Crystal  Symmetry  System  Theory  Remark  Result
amorphous InGaZnO4 (cooled at 3 K/ps)  -  O atom (bonded to 2 In and 2 Ga; to 2 In and 1 Ga without the defect; 2.99 Å from the defect) at an O vacancy holding one H (charge -1; as H on metal; the missing O was bonded to 2 In and 2 Zn; nearest metals In at 1.7 Å, Zn at 1.9 Å, In at 2.1 Å, Zn at 2.4 Å and Ga at 3.4 Å)  HSE06 on r2SCAN geometries  such values missed their lab check; a learned potential made the glass; it may ionize in a larger cell; metals trap two of the electrons, and in HSE06 such forms are almost never as stable as charge +1  quadrupole coupling C_Q of ¹⁷O -3.69 MHz
H-decorated V_C near the SiO2/polar-face 4H-SiC interface  -  3.8 Å from the SiO2/4H-SiC(0001) Si-face interface (interface 1), on the 4H-SiC side  HISS  one site in one model; shallow levels aren't counted; the passivant doesn't stay bonded at the defect  stable charge with the Fermi level at the VBM of 4H-SiC 3 e; stable charge with the Fermi level at the CBM of 4H-SiC -1 e
TaAl3  I4/mmm  D0_22, uniaxial-strain loading perpendicular to (100), no lateral relaxation  PBEsol  past the first instability in r2SCAN  true tensile stress (at 18% tensile strain) 27.8 GPa; true tensile stress (at 21% tensile strain) 28.8 GPa; true tensile stress (at 24% tensile strain) 29.2 GPa; true tensile stress (at 27% tensile strain) 29.3 GPa; true tensile stress (at 30% tensile strain) 28.9 GPa; true tensile stress (at 33% tensile strain) 27.8 GPa
amorphous gallium zinc oxide with an atomic Ga:Zn ratio of 2:1  -  Zn atom (with a share of the trapped electrons; neighbours O at 1.95, 1.98 and 2.03 Å; nearest metal Zn at 2.45 Å; 2.58 Å from the defect) at interstitial H (charge -1; as a hydroxyl; nearest metals Zn at 2.3 Å, Ga at 2.4 Å, Ga at 2.5 Å, Zn at 2.6 Å and Ga at 3.3 Å)  HSE06 ΔSCF on r2SCAN geometries  not checked against measurements; a learned potential made the glass; it may ionize in a larger cell; metals trap two of the electrons; without the cell's charged background, about 0.2 eV higher per unit of positive charge  core-level Zn 2p binding-energy shift (relative to its element's mean in the defect-free film) -1.10 eV
ZrSiO4  I41/amd  Ca on the Si site  r2SCAN with HSE06 band edges + a polaron self-interaction correction  such peaks were too low in GaN  emission peak if radiative (electron capture at charge -1) 2.48 eV
Si(NH2)3(SiH3) + H2O → Si(OH)(NH2)3 + SiH4 (in water)  -  un-ionized molecules at 1 M in pure water, without explicit solvation  PBE0-D3(BJ)/SMD//B3LYP-D4  checked against only a few measurements  Gibbs energy of reaction at 25 °C -106.2 kJ/mol
splitting of the silicon model compound SiH(SiH3)2-SiH3 at the Si-Si bond by the F⁻ anion in water  -  extra explicit waters: 4, etchant: 1 M, mechanism: associative  LC-ωPBE-D3(BJ)/SMD//B3LYP-D4  this method missed its lab check; no saddle was found, so a constrained structure stands in for it  Gibbs energy of the second transition state relative to the separated reactants (Si-Si breaks, 25 °C) 126.9 kJ/mol; Gibbs energy of the third transition state relative to the separated reactants (Si-O forms, 25 °C) 127.4 kJ/mol
substrate-free HfO2 film with a thickness of 2 cation layers, cut parallel to the (010) plane of the polar Pca21 crystal  -  c as the polar axis, unpassivated  HSE06 on r2SCAN+rVV10 geometries  not checked against measurements; it may have no barrier to the lower form; only metastable  surface energy (mean of both faces) 1.79 J/m²; energy relative to the bulk monoclinic (P21/c) phase 1545.4 meV per cation; magnitude of the difference between its faces' vacuum levels 0.01 eV
In at the Σ11 (113)[1-10] symmetric tilt grain boundary in fcc Rh  -  one solute atom per 0.84 nm²  PBEsol  only its sign in r2SCAN was checked against measurements  Rice-Wang change in the work of separation per solute atom (negative if embrittling) (solute at its most stable site on either fracture surface) -1.30 eV
tetragonal GeO2  -  Ca on the Ge site  r2SCAN with HSE06 band edges + a polaron self-interaction correction  -  zero phonon line (electron capture at charge -1) 2.40 eV; relaxation energy (electron capture at charge -1) 1.14 eV; mean phonon energy (electron capture at charge -1) 65 meV; lower bound on the Huang Rhys factor (electron capture at charge -1) 17.6; classical barrier to nonradiative capture (electron capture at charge -1) 0.35 eV; emission width at 300 K (electron capture at charge -1) 0.69 eV
the reaction HCN* → CH* + N* on Mo/Si-terminated tetragonal MoSi2(110)  -  -  harmonic transition-state theory on r2SCAN+rVV10//rev-vdW-DF2  the same calculation in rev-vdW-DF2 missed its lab check on barriers  log10 of the forward rate constant in s⁻¹ (200 °C) -1.2; log10 of the forward rate constant in s⁻¹ (300 °C) 1.4; log10 of the forward rate constant in s⁻¹ (400 °C) 3.3; log10 of the backward rate constant in s⁻¹ (300 °C, per site at unit coverages) -12.9; log10 of the reaction probability per collision from the gas (300 °C) 0.0
In2O3 (amorphous)  -  reaction In-O + H2 → In-H + H-O of one molecule with one In-O bond, one representative scissile bond (2.24 Å), attacked In centre bound to 6 O, leaving-group O bound to 4 In at 97°, 99° and 111° to the scissile bond  r2SCAN+rVV10  not checked against measurements; a learned potential made the glass; the search is unsure in glasses with a metal  energy of the molecule beside the bond before it reacts (relative to the free gas and the empty glass) 1.39 eV
WO3  P21/c  interstitial Pt  HSE06  this charge state isn't settled  distance from the Pt atom to its nearest neighbour, O (charge +6) 1.95 Å; distance from the Pt atom to its nearest neighbour, O (charge +5) 1.95 Å; distance from the Pt atom to its nearest neighbour, O (charge +4) 1.96 Å; distance from the Pt atom to its nearest neighbour, O (charge +2) 1.97 Å
amorphous gallium zinc oxide with an atomic Ga:Zn ratio of 1:5  -  O atom (bonded to 4 Zn; 3.17 Å from the defect) at an O vacancy (charge 0; the missing O was bonded to 1 Ga and 3 Zn; nearest metals Ga at 1.4 Å, Zn at 1.7 Å, Zn at 2.0 Å, Zn at 2.3 Å and Zn at 3.4 Å)  r2SCAN  not checked against measurements; a learned potential made the glass; with the core hole its sign may differ  initial-state O 1s binding-energy shift (relative to its element's mean in the defect-free film) 0.17 eV; initial-state O 1s binding-energy shift (relative to the same atom without the defect) -0.19 eV
amorphous indium gallium oxide with an atomic In:Ga ratio of 2:1  -  Ga atom (bonded to 5 O; 3.13 Å from the defect) at interstitial H (charge -1; as a hydroxyl; nearest metals Ga at 2.4 Å, In at 2.5 Å, In at 2.7 Å, In at 2.7 Å and In at 2.8 Å)  LAK on r2SCAN geometries  such values missed their lab check; a learned potential made the glass; metals trap two of the electrons, and in HSE06 such forms are almost never as stable as charge +1  quadrupole coupling C_Q of ⁷¹Ga -15.1 MHz
bare MgO(100)  -  F atom (bonded to B) of intact adsorbed BF3, coverage 0.71 per nm²  HSE06 ΔSCF on r2SCAN+rVV10 geometries  its lab check passed, but had no case like this  core-level F 1s binding energy (from the vacuum level of the adsorbate-free surface, calibrated to one measured line) 690.72 eV
interstitial Ga near the interface of amorphous SiO2 on amorphous InGaZnO4 (model 2)  -  2.3 Å inside a-SiO2 from interface 2, O coordination number 4 (q = +3) and 1 (q = +1)  HISS  one site in one model; not converged with the cell's size; its depth differs with its charge; the same calculation in HSE06 missed its lab check  effective correlation energy U (charge +2) -1.17 eV
gaseous SiHCl2  -  name: dichlorosilyl radical  binary-encounter-Bethe (BEB) theory on G0W0 levels//ωB97X-D3(BJ)  not checked against measurements  total electron-impact ionization cross section at 10 eV 0.0860 Å²; total electron-impact ionization cross section at 12 eV 0.308 Å²; total electron-impact ionization cross section at 15 eV 1.55 Å²; total electron-impact ionization cross section at 20 eV 4.20 Å²; total electron-impact ionization cross section at 30 eV 7.65 Å²; total electron-impact ionization cross section at 50 eV 10.1 Å²
extra H atom at an interstitial site near the amorphous La2O3/amorphous SiO2 interface  -  5.5 Å from interface 1 in a-La2O3, coordinated by 1 La and 1 O in the +2 charge state and by 4 La in the -1 charge state  HSE06  one site in one model; the glass itself may hold the carrier; includes a wider rearrangement of the stack; not converged with the cell's size; its depth differs with its charge; this method missed its lab check  transition level above valence band of amorphous La2O3 (+2/+1) 0.25 eV; transition level below conduction band of amorphous La2O3 (+2/+1) 4.47 eV; transition level above valence band of amorphous SiO2 (+2/+1) 2.40 eV; transition level below conduction band of amorphous SiO2 (+2/+1) 5.07 eV
aqueous-phase reaction of F⁻ with the aluminum silicate model cluster SiF3–OAl(OH)2(H2O) that breaks the Si–O bond  -  with 3 extra explicit water molecules and 1 M etchant, via an associative route other than the lowest route identified  PBE0-D3(BJ)/SMD//B3LYP-D4  this method missed its lab check; the metal has fewer neighbors than in many solids, so may react far more easily than its film; the metal may hold too few waters; forms with a further bridge, which can be much lower, were left out  Gibbs energy barrier at 25 °C (largest rise from the reactants or any minimum reached first) 41.4 kJ/mol
otherwise H-covered Si(001)-2×1  -  reaction AsHC(CH3)3* → AsH2* + CH2C(CH3)2(g) (β-hydride elimination; the group's β H atom goes to the As atom that bore the alkyl) at the two atoms of one dimer (Si-AsHC(CH3)3 and Si-H), 2.36 nm² cell  rev-vdW-DF2//r2SCAN+rVV10  not checked against measurements; a lower path may exist; a spin crossing wasn't calculated; a structure isn't fully relaxed; its electronic state is in doubt; the saddle may be that of another motion  activation barrier 2.22 eV; reverse barrier (from the adsorbed products) 1.37 eV
amorphous indium gallium oxide with an atomic In:Ga ratio of 1:2  -  O atom (bonded to 1 In and 2 Ga at 1.87 to 2.19 Å), melt-quench model no. 6, without defects  LAK on r2SCAN geometries  such values missed their lab check; a learned potential made the glass  quadrupole coupling C_Q of ¹⁷O 4.75 MHz
F-treated OSi2≡Si dangling bond near the interface of the Hf0.5Zr0.5O2/SiO2 bilayer on Si(001)  -  bottom interface Si(001)/SiO2, no. 4, 0.5 Å on the Si side  HSE06  one site in one model  net spin moment (charge state 0) 0.00 μB; length of the F atom's shortest bond, to Si (charge state 0) 1.597 Å; intrinsic atomic orbital (IAO) charge of the F atom (charge state 0) -0.54 e
O_i near the interfaces of the HfO2/SiO2/Si(110) stack  -  1.1 Å into the amorphous HfO2 from interface 3, the second interface of SiO2 with HfO2, bonded to 3 Hf + 1 O at charge 0, bonded to 2 Hf at charge -2  r2SCAN  one site in one model; its depth differs with its charge; the same calculation in HSE06 missed its lab check  effective correlation energy U (charge -1) 0.06 eV
the reactant complex of the gas-phase ligand exchange Al(CH3)2Cl + Al(N(CH3)2)3 → Al(N(CH3)2)(CH3)2 + Al(N(CH3)2)2Cl  -  singlet  PBE0-D3(BJ)//ωB97X-D3(BJ)  not checked against measurements  enthalpy at 298 K relative to the separated reactants -153.2 kJ/mol
antipolar orthorhombic (Pbca) Hf0.5Zr0.5O2 with Ce on 12.5% of the cation sites  -  clamped to the polar phase's (111) plane at 0% biaxial strain, in its own lowest orientation, one quasi-random Hf14Zr14Ce4O64 cell  r2SCAN+rVV10  -  effective coordination number of O 3.4; mean bond length of O 2.158 Å
beta-Ga2O3  C2/m  O self-interstitial next to Sn on the Ga site, charge 0, spin 1/2, on the Ga site with 6 O at a mean 2.00 Å, about C1 symmetry, nucleus: Ga with 6 O at 1.93 to 2.10 Å, 2.77 Å from the atom with the most spin  HSE06  this charge is never the stable one  quadrupole coupling eQVzz/h of ⁶⁹Ga 15.5 MHz; field-gradient asymmetry η 0.55; net spin on the atom (in its Voronoi cell) -0.003 electrons; net s spin on the atom (in its PAW sphere) -0.001 electrons; net p spin on the atom (in its PAW sphere) -0.002 electrons
B diffusion along the Σ5 (310)[001] symmetric tilt grain boundary in fcc Ir  -  -  PBEsol  the same calculation in r2SCAN missed its lab check  energy of the substitutional B above the most stable state of B there 1.31 eV; energy of the interstitial B above the most stable state of B there 0.00 eV
Mo(110) with no preadsorbed species  -  gain peak (mostly the scissor of NH2 bonded to Mo and N) in the infrared difference spectrum (after less before, reacting groups only, field normal to the surface, 20 cm-1 line width) of the step N2H4 → NHNH2* + H* (N2H4 dissociates at a bond to H), cell area 1.1 nm²  r2SCAN+rVV10  not checked against measurements; the product may have lower forms  infrared intensity gained (per cell, as that of one line of the same height) 21 km/mol
non-crystalline In–Ga–Zn oxide with [In]:[Ga]:[Zn] = 1:1:2  -  10 non-hydroxyl O atoms (those within 4 Å of the defect) at interstitial H (charge -1; as a hydroxyl; nearest metals Ga at 2.3 Å, Zn at 2.5 Å, Ga at 2.5 Å, Ga at 2.8 Å and Zn at 3.0 Å)  r2SCAN  not checked against measurements; a learned potential made the glass; metals trap two of the electrons, and in HSE06 such forms are almost never as stable as charge +1; includes a lasting rearrangement of the glass; without the cell's charged background, about 0.2 eV higher per unit of positive charge  mean initial-state O 1s binding-energy shift (relative to the same atoms without the defect) -0.27 eV
perovskite CaTiO3:C (1 C_Ti per 8 f.u.)  -  zero-stress equilibrium, P1 structure, pseudocubic a ≤ b ≤ c, single domain, 0 K, fixed strain  PBEsol  the same calculation in r2SCAN+rVV10 missed its lab check; the cell is polar, so this may be a frozen ferroelectric's response; r2SCAN+rVV10 overestimates undoped CaTiO3's permittivity  mean static permittivity 96.7; static permittivity along a 80.8; static permittivity along b 102; static permittivity along c 108
antimonselite (Sb2Se3)  -  W on the Sb site, Wyckoff position 4c, coordinated by 5 Se at an average distance of 2.84 Å  r2SCAN+rVV10  this charge state isn't settled  distance from the W atom to its nearest neighbour, Se (charge +3) 2.28 Å; displacement of the W atom from the lattice site (charge +3) 0.72 Å; distance from the W atom to its nearest neighbour, Se (charge +2) 2.28 Å; displacement of the W atom from the lattice site (charge +2) 0.78 Å; distance from the W atom to its nearest neighbour, Se (charge 0) 2.46 Å; displacement of the W atom from the lattice site (charge 0) 0.32 Å